DFT results

A (0 1 0)-oriented surface of orthorhombic YCoGe₂ (Cmcm, #63) (Ge termination above Y) was studied in r²SCAN, where its isotropic surface stress f (tensile positive) equals 0.6 N/m.
Within r²SCAN, a (1 1 0)-oriented surface of L12 Fe₃Ga (Pm3̄m, #221) (a half layer of Fe termination above FeGa) is found to have an isotropic surface stress f (tensile positive) of 2.1 N/m.
The (100) surface of rock-salt MgSe (Fm-3m) (ending in MgSe over MgSe) was studied in r²SCAN, where its isotropic surface stress f (tensile positive) equals 1.4 N/m.
Within r2SCAN+rVV10, a (0 0 1)-oriented surface of orthorhombic osmium(IV) bromide (Pbca, #61) (2 Br termination above Os) is found to have an isotropic surface stress f (tensile positive) of 0.0 N/m.
The (001) surface of Zn2TeSe (I-42d) (ending in half a plane of Zn over TeSe) was studied in r2SCAN+rVV10, where its isotropic surface stress f (tensile positive) equals 0.0 N/m.
A (0 0 1)-oriented surface of tetragonal Sr₃Fe₂O₅Cl₂ (I4/mmm, #139) (Cl termination above Sr) was studied in r2SCAN+U, where its isotropic surface stress f (tensile positive) equals 0.7 N/m.
The (100) surface of AgInAl4Te8 (C2) (ending in Te (out of AlTe2) over AlTe (out of AlTe2) and Te) was studied in r2SCAN+rVV10, where its isotropic surface stress f (tensile positive) equals 0.4 N/m.
The (010) surface of Ba3SiS5 (Pnma) (ending in Ba over S) was studied in r2SCAN+rVV10, where its isotropic surface stress f (tensile positive) equals 0.3 N/m.